compound, space group, method, result, experiment
alpha-MnSO4, -, r2SCAN+U, ρ 3.44 g cm⁻³, "density = 3.47 g/cm³ (α, X-ray density, from lattice constants)"
cubic Rb2NaCeF6, No. 225, r2SCAN+U, ρ 4.02 g cm⁻³; energy above the convex hull of competing phases 42 meV/atom, -
beta-PtBr2, -, r2SCAN+rVV10, ρ 7.28 g cm⁻³; energy above the convex hull of competing phases 31 meV/atom; energy of cohesion 3.29 eV atom⁻¹, "PtBr2 (phase not stated): density = 6.65 g/cm³ (298 K), cohesive energy = 2.96 eV per atom (heats of formation)"
Li2SrCl4, I-42m, r2SCAN+rVV10, ρ 2.61 g cm⁻³; energy above the convex hull of competing phases 141 meV/atom; energy of cohesion 3.82 eV atom⁻¹, -